Simulation summary

CoCu4(100) slab (space group C2/m, monoclinic), slab thickness = 11.0 Å
functional: DFT (PBEsol)
average nearest-neighbor distance: 2.459 angstrom
film thickness (nucleus to nucleus): 10.02 angstrom
smallest interatomic separation: 2.441 angstrom

wurtzite GaN(10-10) slab (space group P6_3mc, hexagonal), slab thickness = 11.2 Å
functional: DFT (PBE)
average nearest-neighbor distance: 1.911 angstrom
film thickness (nucleus to nucleus): 9.250 angstrom
smallest interatomic separation: 1.829 angstrom

TiNbO4(100) slab (space group I-4m2, tetragonal), slab thickness = 3.9 Å
functional: DFT (PBEsol)
average nearest-neighbor distance: 1.869 angstrom
film thickness (nucleus to nucleus): 2.317 angstrom
smallest interatomic separation: 1.787 angstrom

CoP, (100) surface slab, roughly 8 Å in thickness, outermost P sites occupied by B
functional: DFT (PBEsol)
average nearest-neighbor distance: 2.105 angstrom
z_max − z_min of the atomic positions: 5.545 angstrom
shortest interatomic distance between a substituted site and the remainder of the film: 2.023 angstrom

HfZrO4 (space group I41/a)
functional: DFT (PBE)
remark: doubtful
average nearest-neighbor distance: 2.065 angstrom
average nearest-neighbor distance around Hf (CN = 4): 2.062 angstrom

ScGaO3(001) slab (space group Pnma, orthorhombic), slab thickness = 7.5 Å
functional: DFT (r2SCAN)
average nearest-neighbor distance: 1.965 angstrom
film thickness (nucleus to nucleus): 6.687 angstrom
smallest interatomic separation: 1.889 angstrom

LiGaCl4 (space group C2/m), sheet, 1 layer
functional: PBE+D3(BJ)
average nearest-neighbor distance: 2.390 angstrom
z_max − z_min of the atomic positions: 2.803 angstrom
a: 3.542 angstrom
length of lattice vector b: 6.132 angstrom

Zn3S2Se (space group P3m1), (11-20) surface, 3.9 Å film
functional: DFT (PBEsol)
average nearest-neighbor distance: 2.264 angstrom
film thickness (nucleus to nucleus): 2.537 angstrom
smallest interatomic separation: 2.239 angstrom

HfPdSi(001) slab (space group Pnma, orthorhombic), slab thickness = 15.2 Å
functional: DFT (PBE)
average nearest-neighbor distance: 2.576 angstrom
film thickness (nucleus to nucleus): 13.79 angstrom
smallest interatomic separation: 2.470 angstrom

Mo3InSe3(10-10) slab (space group P6_3/m, hexagonal), slab thickness = 15.2 Å
functional: DFT (PBEsol)
average nearest-neighbor distance: 2.679 angstrom
film thickness (nucleus to nucleus): 13.22 angstrom
smallest interatomic separation: 2.585 angstrom

CeAuSb2 (space group P4/nmm), (100) surface, 4.4 Å film
functional: DFT (PBEsol)
average nearest-neighbor distance: 2.828 angstrom
film thickness (nucleus to nucleus): 2.863 angstrom
smallest interatomic separation: 2.698 angstrom

Li3Bi(0001) slab (space group P6_3/mmc, hexagonal), slab thickness = 17.0 Å
functional: DFT (PBE)
average nearest-neighbor distance: 2.748 angstrom
film thickness (nucleus to nucleus): 15.21 angstrom
smallest interatomic separation: 2.647 angstrom

RbAuS, (100) film, about 10 Å thick, with In for the outermost Au
functional: DFT (PBEsol)
average nearest-neighbor distance: 2.817 angstrom
z_max − z_min of the atomic positions: 8.398 angstrom
shortest interatomic distance between a substituted site and the remainder of the film: 2.678 angstrom

Ni3Te2 (space group P21/m), (001) surface, 15.2 Å film
functional: DFT (PBE)
average nearest-neighbor distance: 2.513 angstrom
film thickness (nucleus to nucleus): 13.59 angstrom
smallest interatomic separation: 2.437 angstrom

Ca3MnO4(010) slab (space group C2/m, monoclinic), slab thickness = 8.3 Å
functional: DFT (PBEsol)
average nearest-neighbor distance: 2.166 angstrom
film thickness (nucleus to nucleus): 6.609 angstrom
smallest interatomic separation: 1.917 angstrom

Ga3PSb2(100) slab (space group I-4m2, tetragonal), slab thickness = 8.5 Å
functional: DFT (PBE)
average nearest-neighbor distance: 2.527 angstrom
film thickness (nucleus to nucleus): 7.036 angstrom
smallest interatomic separation: 2.357 angstrom

Al2B3As5 (space group R3m), (11-20) surface, 5.4 Å film
functional: DFT (PBEsol)
average nearest-neighbor distance: 2.076 angstrom
film thickness (nucleus to nucleus): 4.599 angstrom
smallest interatomic separation: 1.806 angstrom

Sc2Se3 (space group Pnma), (010) surface, 5.7 Å film
functional: DFT (PBE)
average nearest-neighbor distance: 2.615 angstrom
film thickness (nucleus to nucleus): 6.342 angstrom
smallest interatomic separation: 2.538 angstrom

Li3As(11-20) slab (space group P6/mmm, hexagonal), slab thickness = 9.0 Å
functional: DFT (PBE)
average nearest-neighbor distance: 2.459 angstrom
film thickness (nucleus to nucleus): 6.761 angstrom
smallest interatomic separation: 2.400 angstrom

Sb2Se2Te (space group R-3m, rhombohedral), atomically thin sheet, 1 monolayer
functional: PBE+D3(BJ)
average nearest-neighbor distance: 2.872 angstrom
z_max − z_min of the atomic positions: 7.181 angstrom
a: 4.081 angstrom

ordered Ga0.2Al0.8Sb(100) slab (space group Imm2, orthorhombic), slab thickness = 4.3 Å
functional: DFT (r2SCAN)
average nearest-neighbor distance: 2.607 angstrom
film thickness (nucleus to nucleus): 2.724 angstrom
smallest interatomic separation: 2.596 angstrom

W2Mo (space group Cmme), (110) surface, 3.8 Å film
functional: DFT (LDA)
average nearest-neighbor distance: 2.449 angstrom
film thickness (nucleus to nucleus): 2.247 angstrom
smallest interatomic separation: 2.306 angstrom

TiNbCu2(110) slab (space group P4mm, tetragonal), slab thickness = 6.6 Å
functional: DFT (r2SCAN)
average nearest-neighbor distance: 2.544 angstrom
film thickness (nucleus to nucleus): 4.446 angstrom
smallest interatomic separation: 2.479 angstrom

GaAlNAs(11-20) slab (space group P3m1, trigonal), slab thickness = 7.1 Å
functional: DFT (PBEsol)
average nearest-neighbor distance: 2.003 angstrom
film thickness (nucleus to nucleus): 6.647 angstrom
smallest interatomic separation: 1.811 angstrom

ordered GaP0.4As0.6(010) slab (space group Cm, monoclinic), slab thickness = 5.9 Å
functional: DFT (PBEsol)
average nearest-neighbor distance: 2.383 angstrom
film thickness (nucleus to nucleus): 4.496 angstrom
smallest interatomic separation: 2.324 angstrom

D023 ZrAl3(100) slab, slab thickness = 8.0 Å
functional: DFT (r2SCAN)
average nearest-neighbor distance: 2.819 angstrom
film thickness (nucleus to nucleus): 6.263 angstrom
smallest interatomic separation: 2.776 angstrom

HfN(10-10) slab (space group P6_3/mmc, hexagonal), slab thickness = 8.1 Å
functional: DFT (PBEsol)
average nearest-neighbor distance: 2.200 angstrom
film thickness (nucleus to nucleus): 6.790 angstrom
smallest interatomic separation: 2.166 angstrom

L10 MnGa(110) slab, slab thickness = 7.6 Å
functional: DFT (PBEsol)
average nearest-neighbor distance: 2.581 angstrom
film thickness (nucleus to nucleus): 5.979 angstrom
smallest interatomic separation: 2.548 angstrom

PbS, (001) surface slab, roughly 15 Å in thickness, outermost Pb sites occupied by Zn
functional: DFT (LDA)
average nearest-neighbor distance: 2.580 angstrom
z_max − z_min of the atomic positions: 11.44 angstrom
shortest interatomic distance between a substituted site and the remainder of the film: 2.301 angstrom

InGaAlSb3(11-20) slab (space group P3m1, trigonal), slab thickness = 6.6 Å
functional: DFT (PBEsol)
average nearest-neighbor distance: 2.684 angstrom
film thickness (nucleus to nucleus): 5.237 angstrom
smallest interatomic separation: 2.637 angstrom

YScO3(010) slab (space group P2_1/m, monoclinic), slab thickness = 7.5 Å
functional: DFT (r2SCAN)
average nearest-neighbor distance: 2.069 angstrom
film thickness (nucleus to nucleus): 5.853 angstrom
smallest interatomic separation: 1.952 angstrom

PAsO4 (space group Pnma), sheet, 2 layers
functional: PBE+D3(BJ)
average nearest-neighbor distance: 1.594 angstrom
z_max − z_min of the atomic positions: 9.237 angstrom
mean spacing of neighbouring layers: 4.148 angstrom